{"compound": "otherwise H-covered Si(110)", "system": "band of the Si-H stretch of SiH bonded to three Si (one mode per cell) at the reacting site after the step SiH3* → SiH* + H2(g) (at two bonded surface atoms (Si-SiH3 and Si-H)), 1.3 nm² cell", "method": "r²SCAN+rVV10", "remark": "not checked against measurements; this method's intensities are noisy on Si and Ge, and weak ones by twofold or more; the product may have lower forms", "IR band intensity per simulation cell (electric field along the surface normal) [km/mol]": 5.7}
{"compound": "hydroxylated α-cristobalite SiO2(101) (single silanols, 4.9 OH/nm²)", "system": "band of the C-C stretch of CH2 bonded to C and Si (mixed with the rock of CH3 bonded to C; C-C stretch of CH3 bonded to C; the lower in wavenumber of 2 such; one mode per cell) at the reacting site after the step O-H* + Si(nPr)(OMe)3 → O-Si(nPr)(OMe)2* + MeOH, computational cell 1.6 nm² in area", "method": "PBEsol", "remark": "not checked against measurements; the product may have lower forms; rough, from few k-points", "in-plane IR intensity per cell (x + y) [km/mol]": 8.5}